First-principles data

DD-RSH-CAM gives a sodium-for-gallium substitution in ordered Ga0.75Al0.25P (P-43m) (an ordered alloy) a Na–P nearest-neighbour bond length for charge -2 of 2.55 angstrom and a displacement of Na from the lattice site in charge state -2 of 0.02 angstrom.